Crystal & Space group & Case & Functional & ¹³C Fermi contact term a [MHz] & Dipolar part of the ¹³C hyperfine interaction, (A∥ − A$_{iso}$)/2 [MHz] & Voronoi atomic spin population ρ [electrons] \\
\hline
4H-SiC & P63mc & vacancy of Si, 4H polytype, charge -1, spin 3/2, on the hexagonal site of Si, about C3v symmetry, nucleus: C with 4 Si at 1.88 to 1.91 Å, 2.96 Å from the atom with the most spin, mean of 6 alike & DD-PBE0 on HSE06 geometries & 4.14 & 1.40 & 0.036 \\